Computed values

Compound  Symmetry  Theory  Remark  Energy of mixing from Cd6S5Se and Cd6Te5Se in the P31m structure [meV/atom]
Cd6Te4SSe  Cm  r2SCAN50  doubtful: it includes the strain energy of another functional's geometry  6.982